DFT results

indium gallium zinc oxide (ZnInGaO4) (space group R3m), substitutional platinum impurity at the zinc site, ordered approximant, q = +2 defect with 2 unpaired e⁻ | DFT-r2SCAN | distance between Pt and its nearest O neighbour 1.99 Å | bond-stretching force constant k between Pt and its nearest O neighbor 11.8 eV/Å² | distance from Pt to each of its 2nd to 4th closest O neighbours 2.03 Å | Pt–O stretching force constant for the 2nd to 4th nearest O atoms 6.5 eV/Å² | d(Pt–O) for the 5th nearest O atom 2.06 Å | bond-stretching force constant k between Pt and its 5th closest O atom 9.2 eV/Å²